DFT results

When Cd3ZnO4 (Pmn21, #31) is calculated with the study of doping limits (r²SCAN, against HSE06's band edges), the upper limit of the Fermi level under n-type doping, measured down from the CBM is -2.29 eV and the lowest Fermi level attainable by p-type doping, referenced to the VBM is 0.36 eV.